Computed values

compound, system, theory, largest C–W–P bond angle [deg]
gaseous W(CO)5(PH3), name: pentacarbonyl(phosphine)tungsten, ωB97X-D3(BJ), 180